DFT results

[ωB97X-D3(BJ)] gaseous Si3Cl8⁻, doublet, anion of: octachlorotrisilane: least positive Hirshfeld charge on one Cl atom = -0.19 e, most positive Hirshfeld charge on one Cl atom = -0.17 e, least positive Hirshfeld charge on one Si atom = 0.02 e, most positive Hirshfeld charge on one Si atom = 0.17 e, lowest Hirshfeld spin population on one Cl atom = 0.01, highest Hirshfeld spin population on one Cl atom = 0.07
[ωB97X-D3(BJ)] gaseous Si2HCl5⁻, doublet, anion of: pentachlorodisilane: least positive Hirshfeld charge on one Cl atom = -0.27 e, most positive Hirshfeld charge on one Cl atom = -0.20 e, Hirshfeld charge on the SiH group = 0.01 e, Hirshfeld charge on the Si atom that bears no H = 0.12 e, lowest Hirshfeld spin population on one Cl atom = 0.03, highest Hirshfeld spin population on one Cl atom = 0.12
[ωB97X-D3(BJ)] gaseous (SiCl3)2O⁻, doublet, anion of: hexachlorodisiloxane: least positive Hirshfeld charge on one Cl atom = -0.31 e, most positive Hirshfeld charge on one Cl atom = -0.13 e, least positive Hirshfeld charge on one Si atom = 0.23 e, most positive Hirshfeld charge on one Si atom = 0.40 e, Hirshfeld charge on the O atom = -0.38 e, lowest Hirshfeld spin population on one Cl atom = 0.00
[ωB97X-D3(BJ)] gaseous C2HCl3, name: trichloroethylene: least positive Hirshfeld charge on one Cl atom = 0.00 e, most positive Hirshfeld charge on one Cl atom = 0.01 e, Hirshfeld charge on the CH group = 0.00 e, Hirshfeld charge on the C atom that bears no H = -0.04 e